Computed values

We ran HSE06 on Ba2LaAsO6 (C2/m) and found that its calculated band-gap energy is 5.65 eV. We ran r2SCANh on Fr2MoAgBr6 (Fm-3m) and found that its calculated band-gap energy is 2.07 eV. We ran HSE06 on A15 V3Ge (Pm-3n) (ε_[110] = -1.2%, uniaxial) and found that its calculated band-gap energy is 0.00 eV. Experiment gives unstrained V3Ge (A15, Pm-3n) a band gap of 0 eV (a metal, no gap). When Fe2As2O7 (C2/m) is calculated with HSE12s (remark: doubtful: it relaxed to a cell whose proportions differ from the given one's by over 8%), the calculated band-gap energy is 2.89 eV.